Computed values

Compound  Space group  Method  Calculated band gap Eg [eV]
Na2 O10 Sr4  P1̄  HSE  4.7
B1 Te1  R3̄m  HSE  1.9